PW6B95-D3(BJ)//ωB97X-D3(BJ) gives the reactant complex of the gas-phase oxidative addition NbCp(CO)3 + H2O → NbHCp(OH)(CO)3 (in the singlet electronic state) (remark: not checked against measurements) a ΔH(298 K) relative to separated reactants of -76.0 kJ mol⁻¹.

HSE06 hybrid DFT gives hafnium on the aluminum site near the interface of a-HfO₂ on a-Al₂O₃ (interface 1, depth 1.1 Å into a-Al₂O₃, 5 oxygen neighbors) (remark: one site in one model; the glass itself may hold the carrier; not converged with the cell's size; this method missed its lab check) a (+1/-1) charge transition level above the a-HfO₂ VBM of 4.87 eV, a conduction band minimum of amorphous HfO₂ minus the (+1/-1) charge transition level of 0.69 eV, a (+1/-1) charge transition level above the a-Al₂O₃ VBM of 4.98 eV and a conduction band minimum of amorphous Al₂O₃ minus the (+1/-1) charge transition level of 0.46 eV.

r2SCAN+rVV10 gives the band of the rock of CH3 bonded to N (mixed with the rock of CH3 bonded to C; the lower in wavenumber of 2 such; 2 modes per cell) at the reacting site after the step Si-H* + Hf(NEtMe)4 → Si-NEtMe* + HfH(NEtMe)3 on dimerized Si(100) slab (2×1 reconstruction, one terminal H per dimer atom) (lateral cell size 1.2 nm²) (remark: not checked against measurements; the product may have lower forms) an out-of-plane IR intensity per cell of 2.2 km/mol.

HSE06 hybrid DFT predicts that O_i near the a-HfO₂/a-SiO₂ interface (d = 4.0 Å from interface 1 into a-SiO₂, bonding: 2 O (q = +2), 3 Hf (q = -2), EF = VBM of a-HfO₂, reference: molecular O₂) (remark: one site in one model; the defect moves or rebonds away from this site; its depth differs with its charge; not checked against measurements) has a formation energy, charge state -1 of 3.46 eV.

r2SCAN ΔSCF on r2SCAN+rVV10 geometries gives an N atom (bonded to 2 C and Ga) of intact adsorbed Ga(NMe2)3 on amorphous InGaZnO₄ surface with OH at an areal density of 6.9 nm⁻² (adsorption density 0.86 nm⁻²) (remark: its lab check passed, but had no case like this; one small patch, and a learned potential made the glass; the surface is metastable, as it has a lower form; a bond of the surface opens) a N 1s binding energy (referenced to the vacuum level of the adsorbate-free surface, calibrated to one measured line) of 402.74 eV.

LDA on r2SCAN+rVV10 geometries gives yttrium substituted on the hafnium site at the 180° domain wall on (010) in ferroelectric Pca2_1 HfO₂ (in-register polar layers, tetragonal pattern unchanged, biaxial strain +1% normal to the polar axis, defect charge -1, non-polar parent-cell position (0, 0, 0), 1 defect/53 Å² of wall, oxygen not leaving its cation tetrahedron as the wall moves) (remark: not checked against measurements; uncorrected for its images' field, which can attract the wall; may be far too low, as this method favours a form midway through the step) a domain-wall step barrier through the defect, easier direction of 0.022 eV and a domain-wall step barrier through the defect, harder direction of 0.162 eV.

B2GP-PLYP-D3(BJ)//ωB97X-D3(BJ) gives the gas-phase dissociative ionization e⁻ + CoCp(CO)(py) → Co(CO)(py) + Cp⁺ + 2 e⁻ (py: pyridine) (remark: not checked against measurements; a ground state's spin is unsure; spin-contaminated; an electronic state is unsure) a minimum energy thermochemically required for the reaction at 0 K of 10.95 eV.

RPBE//rev-vdW-DF2 gives the dissociation of SiClI₂* into SiI₂* and Cl* on the Si-terminated HfSi(210) surface (lattice parameters b < c < a) (remark: not checked against measurements) an energy of reaction with all species adsorbed separately of -0.47 eV.